DD-RSH-CAM gives Ba2ZnWO6 [Fm-3m] a calculated band gap of 5.6 eV.

HSE06 predicts that Pb6CdSe7 [I4/mmm] (-0.5% biaxial strain in the (110) plane) has a strain normal to the (110) plane of 0.101 %.

PBEsol predicts that ScZr2Al [I4/mmm] has a resistivity times mean free path, ρλ (mean over directions) of 10.02 10⁻¹⁶ Ω m², a resistivity times mean free path, ρλ (in the basal plane) of 8.144 10⁻¹⁶ Ω m², a resistivity times mean free path, ρλ (along c) of 18.56 10⁻¹⁶ Ω m², a Poisson's ratio (Hill average) of 0.287, a longitudinal speed of sound in a polycrystal of 5.411 km/s and a transverse speed of sound in a polycrystal of 2.958 km/s.

PBEsol predicts that GaHI [Immm] has a lowest optical phonon at the zone centre (negative if imaginary) of -79.56 cm⁻¹, a mean electronic relative permittivity of 6.343 and a long-wavelength refractive index (mean over directions) of 2.519.

r2SCANh gives MgCN2 [R-3m] a calculated band gap of 5.0 eV.

PET-MAD-S 1.6 (machine-learned potential) predicts that ordered In0.75Ga0.25Bi [P-43m] (remark: metallic, and in good metals electrons carry most of the heat; the lattice part leaves out scattering by electrons, so may be too high) has a mean lattice thermal conductivity at 300 K of 8.064 W/(m K) and a mean lattice thermal conductivity at 300 K with a single isotope of each element of 8.072 W/(m K).

r2SCAN+D3(BJ) predicts that AgCuSi [F-43m] has a volume of 16 Å³/atom.

PBEsol predicts that SrCaAg2P2 [P-3m1] (remark: without LO-TO splitting) has a highest zone-center phonon frequency of 265 cm-1.